Formula; Symmetry; Method; E_g^dir (QSGW + vertex) [eV]
SrAgAs; P6₃/mmc, #194; QSGW with the vertex; 0.49